First-principles data

formula  space group  case  method  remark  result
NaAlH4  I41/a  (101) surface, 9.0 Å film  HISS  -  computed band gap 6.04 eV
(010) As1 Ba2 Sb1 Zn1 surface  P21/m  11.5 Å thick  HISS  -  ionization energy 4.01 eV
Ca2 Mg1 S3  Immm  -  GGA-PBEsol  doubtful  mean electron mass 0.42 m_e
Co3 Cu4  Imm2  -  r2SCAN+rVV10  doubtful: it includes the strain energy of another functional's geometry  energy of formation 0.12 eV/atom
(010) Ir5 Mo1 surface  C2/m  5.8 Å thick  r2SCAN+D3(BJ)-ATM  -  work function 5.13 eV
Al1 As3 B1 Ga1  Imm2  -  GGA-PBEsol  -  hole mass (harmonic mean over directions) 0.174 m_e; shear modulus (Hill average) 52.22 GPa; Young's modulus (Hill average) 130.3 GPa; Poisson's ratio (Hill average) 0.247; Vickers hardness (empirical estimate) 7.885 GPa
A15 V3Ge  -  tin on the vanadium site (Sn(V)), 1 of 24 replaced  GGA-PBEsol  -  substitution energy 1.10 eV
F6 Sc1 W1  Fm-3m  niobium on the tungsten site (NbW), 1 of 4 replaced  BEEF-vdW  doubtful: a missing or small moment may come from starting with too little spin, or none  substitution energy -3.78 eV
CdI2-type HfSe2  -  molybdenum on the hafnium site (MoHf), 1 of 9 replaced  DFT-LDA  doubtful: it includes the strain energy of another functional's geometry  substitution energy 3.54 eV
Ag1 Ca1 Ge1 Ni1  P4/nmm  -  GGA-PBEsol  -  volume 19.1 Å³/atom
(110) Y5 Zn1 surface  P4/mmm  5.0 Å thick  r²SCAN  -  density of states within about 0.2 eV of the Fermi level 1.928 states/eV per atom
Hf2 S4 Se2 Ta1  C2/m  nanosheet, thickness of 4 layers  rVV10  -  work function 5.29 eV